DFT results

## SnIn4La5 (space group P4/mmm, No. 123)
DFT (r2SCAN) results
electron occupation of the 5p subshell per indium atom: 1.9
centroid of the occupied In 5p PDOS (EF = 0): -1.47 eV
electron occupation of the 5s subshell per tin atom: 1.3
centroid of the occupied Sn 5s PDOS (EF = 0): -7.08 eV
electron occupation of the 5p subshell per tin atom: 2.7
centroid of the occupied Sn 5p PDOS (EF = 0): -1.73 eV

## Al7Zn5La (space group Imm2, No. 44)
DFT (r2SCAN) results
electron occupation of the 3p subshell per aluminum atom: 2.4
centroid of the occupied Al 3p PDOS (EF = 0): -4.22 eV

## Cu9Mg2Ca (space group R-3m, No. 166)
DFT (r2SCAN) results
electron occupation of the 3d subshell per copper atom: 9.8
centroid of the occupied Cu 3d PDOS (EF = 0): -3.17 eV

## MoV6Ge (space group Cmmm, No. 65)
DFT (r2SCAN) results
electron occupation of the 4p subshell per germanium atom: 3.2
centroid of the occupied Ge 4p PDOS (EF = 0): -3.87 eV